[r2SCAN] orthorhombic Ca2PF (space group No. 59): bulk modulus = 60 GPa